Ti<sub>2</sub>S<sub>3</sub> (P-31c), neutral point defect Vac<sub>S</sub>, 40 atoms/cell | DFT-HSE06 | DOS near E<sub>F</sub> (about ±0.4 eV) 0.395 states/eV per atom
GaFeGe (Fddd) | HSE12s | DOS near E<sub>F</sub> (about ±0.4 eV) 0.343 states/eV per atom | spin polarisation in the vicinity of the Fermi level -13.33 % | maximum spin magnetic moment on a single atom 2.792 Bohr magnetons
ScSb5Se6Te3 (Cm), sheet, 1 layer | rVV10 | enthalpy of formation -0.36 eV atom⁻¹
AlK<sub>3</sub>O<sub>3</sub> (C2/m), neutral point defect Vac<sub>Al</sub>, 28-site supercell, all Δμ = 0 relative to the elemental phases | DFT-PBEsol | formation energy 11.18 eV
HfW2TiO8 (Imm2) | DFT-HSE06 (remark: doubtful: the average over energy may be far from the value at the Fermi level itself, and can even change the other way) | DOS near E<sub>F</sub> (about ±0.4 eV) 0.146 states/eV per atom
In<sub>6</sub>YLa (P4/mmm), point defect Al<sub>In</sub> (next to 8 In, 2 La and 2 Y), 1 out of 24 | DFT-r2SCAN | a 4.683 Å | unit-cell edge length c 9.354 Å | average distance from the dopant site to its 12 nearest neighbors 3.271 Å | relative change in mean atomic volume -0.802 %
chalcopyrite InCuS<sub>2</sub>, point defect Hf<sub>Cu</sub>, 1 out of 8 | WC (remark: doubtful: it includes the strain energy of another functional's geometry) | substitution energy 0.66 eV
Pd5Ag2 (C2/c) | PET-OMat-S (machine-learned potential) | enthalpy of formation -0.02 eV atom⁻¹
MoVO<sub>5</sub>(010) slab (Cm), 9.3 Å thick film | DFT-PBEsol | specific surface energy 0.77 J/m^2
Pb<sub>2</sub>SrCs<sub>2</sub>Se<sub>4</sub> (C2/m) | HSE03 | average electron effective mass 0.38 m₀
Ir<sub>3</sub>HfB<sub>4</sub> (P6<sub>3</sub>/m), neutral point defect Hf<sub>Ir</sub>, 32 atoms/cell | DFT-r2SCAN | average outward displacement of the defect's nearest neighbors 0.057 Å | largest host-atom relaxation distance 0.265 Å
AgAu(001) slab (Pmma), 20.0 Å thick film | DFT-HSE06 (remark: doubtful: it includes the strain energy of another functional's geometry) | specific surface energy 0.78 J/m^2
SbPS<sub>4</sub> (C222<sub>1</sub>) | DFT-PBEsol | enthalpy of formation -0.21 eV atom⁻¹
Sn<sub>2</sub>GaPd<sub>9</sub> (I4mm), neutral point defect Ga<sub>Sn</sub> (site 2 of 2), 24-site supercell, all Δμ = 0 relative to the elemental phases | DFT-HSE06 (remark: doubtful: it includes the strain energy of another functional's geometry) | formation energy -0.04 eV
RhHfAs, slab cut parallel to the (10-10) plane, thickness ≈ 11 Å, indices referred to the ordered cell, Ti substituted for the outermost Hf | DFT-HSE06 | work function Φ 3.67 eV
CdNa<sub>2</sub>Br<sub>3</sub>Cl (Amm2) | DFT-HSE06 | calculated bandgap energy 4.31 eV
AlHgCsF<sub>6</sub> (P312), neutral point defect Vac<sub>F</sub>, 27 atoms/cell | r2SCAN+D3(BJ)-ATM | total spin magnetic moment of the cell 1 Bohr magnetons | maximum spin magnetic moment on a single atom 0.291 Bohr magnetons
H<sub>2</sub>CuSeO<sub>5</sub> (P-1), point defect S<sub>O</sub> (site 5 of 5), 1 out of 20 | DFT-PBEsol | substitution energy 2.01 eV
HgSbTeI(010) slab (Cm), 8.5 Å thick film | TASK | ionization potential 5.25 eV
Cu<sub>2</sub>CoSc<sub>3</sub> (Cmmm) | DFT-HSE06 | DOS near E<sub>F</sub> (about ±0.4 eV) 0.560 states/eV per atom | spin polarisation in the vicinity of the Fermi level -2.71 % | maximum spin magnetic moment on a single atom 1.589 Bohr magnetons
ordered In<sub>0.25</sub>Ga<sub>0.75</sub>P<sub>0.75</sub>As<sub>0.25</sub>(11-20) slab (R3m), 7.9 Å thick film | r2SCAN+D4 | ionization potential 5.44 eV
CsCl-type NpAs(110) slab (Pm-3m), 9.7 Å thick film | MS-PBEl | DOS near E<sub>F</sub> (about ±0.2 eV) 2.671 states/eV per atom | spin polarisation in the vicinity of the Fermi level 93.76 % | maximum spin magnetic moment on a single atom 3.984 Bohr magnetons
LuFrS<sub>2</sub>(11-20) slab (R-3m), 9.9 Å thick film | DFT-HSE06 | E<sub>vac</sub> − E<sub>CBM</sub> 1.56 eV
Sr4Bi2Sb (I-42d), Sn substituting for Sb, 1 in 4 | rev-vdW-DF2 (remark: doubtful: it includes the strain energy of another functional's geometry) | substitution energy 1.23 eV
Ti<sub>5</sub>Zr(10-10) slab (P-62m), 17.7 Å thick film | BEEF-vdW | work function Φ 3.41 eV
AgSrO<sub>2</sub> (P4/mmm) | DFT-HSE06 | Debye temperature Θ<sub>D</sub> from the average sound velocity 380.4 K
VTiO<sub>4</sub> (I4<sub>1</sub>md) | DFT-r2SCAN | enthalpy of formation -2.99 eV atom⁻¹
Hf4ZrC2N3 (C2/m), (110) surface, 9.1 Å film | optB88-vdW | work function Φ 4.18 eV
Si<sub>3</sub>GeSn<sub>2</sub> (P3m1), point defect Sb<sub>Sn</sub> (site 1 of 4), 1 out of 12 | DFT (LDA) | DOS near E<sub>F</sub> (about ±0.4 eV) 0.209 states/eV per atom
AuAsTe (P-1) | DFT-PBEsol | Debye temperature Θ<sub>D</sub> from the average sound velocity 152.7 K
ordered Y<sub>3</sub>Sc<sub>0.5</sub>Al<sub>0.5</sub>N<sub>4</sub> (P2/m), neutral point defect Sc<sub>Y</sub> (site 4 of 4), 32-site supercell, all Δμ = 0 relative to the elemental phases | DFT-HSE06 (remark: doubtful: it includes the strain energy of another functional's geometry) | formation energy -0.18 eV
In<sub>7</sub>YP<sub>8</sub> (P4/mmm), far configuration | DFT-PBEsol | DOS near E<sub>F</sub> (about ±0.4 eV) 0.468 states/eV per atom